formula & case & theory & remark & Fermi energy, from the orthorhombic Hf₀.₅Zr₀.₅O₂ VBM, at which charge states +2 and +1 are equally stable [eV] & Fermi energy, from the orthorhombic Hf₀.₅Zr₀.₅O₂ VBM, at which charge states +1 and 0 are equally stable [eV] \\
\hline
an O vacancy with added S near the interface of orthorhombic Hf0.5Zr0.5O2(100) on amorphous SiO2 & 0.7 Å into the orthorhombic Hf0.5Zr0.5O2 from interface 1 & r2SCAN & one site in one model; a metastable level in HSE06; the same calculation in HSE06 missed its lab check & 2.02 & 1.34 \\